- trigonal Ge5 S5 Se1 Sn1 in P3m1, at p = 4.5 GPa: optB88-vdW calculated energy gap 0.00 eV
- rhombohedral Au2 Cu1 Sn1 in R3m: DFT (r2SCAN) formation enthalpy 0.00 eV atom⁻¹
- monoclinic ordered Al0.5Ga0.5Te in Cm, biaxial ε∥ = -3%, (001) plane: HSE06+D3 calculated minimum vertical band gap 2.293 eV, direction-averaged hole mass mh (harmonic mean) 0.357 m0, strain-induced change in total energy 16.44 meV/atom, mean biaxial stress (tension positive) -2.899 GPa
- TiW2AlC2 in P63/mmc: hybrid DFT (HSE06) (remark: doubtful: it includes the strain energy of another functional's geometry) formation enthalpy -0.45 eV atom⁻¹
- monoclinic Au1 Ca1 Ge1 Na1 S4 in C2, biaxial ε∥ = -1.5%, (010) plane: DFT (PBEsol) average electron effective mass 0.55 m0
- tetragonal Li5 P1 Se1 in P4/mmm: hybrid DFT (HSE06) volume 15.0 Å³/atom
- YRu12B6 in R-3m: hybrid DFT (HSE06) volume 12.1 Å³/atom
- inverse Heusler Mn2FeGa in F-43m: DFT (PBEsol) (remark: doubtful) volume 11.4 Å³/atom